Calculated properties

H-type lanthanum disilicate, +0.75% uniaxial strain along [010] | DFT-PBEsol | computed smallest direct gap 4.859 eV
SiN2 in Pa-3 | mBEEF | computed smallest direct gap 6.472 eV
Cd6SiO8 in Fm-3m, no. 225, at 2 GPa | GW (G₀W₀@r2SCAN) | computed smallest direct gap 1.123 eV
RbLi2BrCl2 in Immm, no. 71, -1.6% uniaxial strain along [010] | DFT-HSE06 | computed smallest direct gap 6.173 eV
Cs2InBiI6 in Fm-3m, no. 225, +3% biaxial strain in the (111) plane | TPSSh | computed smallest direct gap 1.197 eV
SnGeSi6 in I-4, +2.4% biaxial strain in the (100) plane | TASK | computed smallest direct gap 0.985 eV
C9H8ClNO3 in P-1, no. 2, at 6 GPa | HSE06+D3 | computed smallest direct gap 3.990 eV
HfPt2S2Se4 in Cm, no. 8 | M06-SX | computed smallest direct gap 1.889 eV
C8H12S4 in P-1, no. 2, at 1 GPa | HSE06+D3 | computed smallest direct gap 2.648 eV
Ga2SiGeO6 in P31m, no. 157, at 6 GPa | DSH | computed smallest direct gap 6.555 eV
PtSi2O4 in P21/c, no. 14 | CAM-B3LYP | computed smallest direct gap 5.412 eV | median energy of the optical transitions 12.48 eV
LaAgO3 in Ama2 | r2SCAN0 | computed smallest direct gap 3.663 eV
Ga2AlB2P5 in R3m, no. 160, +1% uniaxial strain along [0001] | DFT-HSE06 | computed smallest direct gap 1.695 eV
K2S3 (potassium trisulfide) in Cmc21, no. 36 | evGW0@r2SCAN | computed smallest direct gap 3.510 eV
Na5HF4 in C2/m, no. 12 | DFT-HSE06 | computed smallest direct gap 6.753 eV
Pb2SnS3 in P-3m1, no. 164 | DFT-r2SCAN | computed smallest direct gap 0.277 eV
Sn3HfSSe7 in Cm | HISS | computed smallest direct gap 1.185 eV
La2S2Te in R3m, no. 160 | optB88-vdW | computed smallest direct gap 1.543 eV
NaBaAgSnS4 in I-4, no. 82 | SCAN+rVV10 | computed smallest direct gap 2.017 eV
HfSSe in P63mc, no. 186 | SCAN+rVV10 | computed smallest direct gap 1.844 eV
MoO2 (molybdenum dioxide) in R3m, no. 160 | DD-r2SCANH | computed smallest direct gap 2.143 eV
Ba2SrCaS4 in P2/m, no. 10 | DFT-HSE06 | computed smallest direct gap 3.165 eV | hole mass (harmonic mean over directions) 0.551 m_e
ZrPtS3Se in Pm, no. 6 | r2SCAN+rVV10 | computed smallest direct gap 1.042 eV
BaSrTl2I6 in R3, no. 146, +4.5% uniaxial strain along [0001] | PBE0 | computed smallest direct gap 4.821 eV | median energy of the optical transitions 7.379 eV